r²SCAN gives B at the Σ17 (410)[001] symmetric tilt grain boundary in fcc Cu (interstitial, 3.79 solute atoms per nm²) a shortest B-Cu distance of 2.10 Å, a Bader charge of the B solute of -0.36 e and an expansion normal to the boundary, relative to the clean one of 0.14 Å.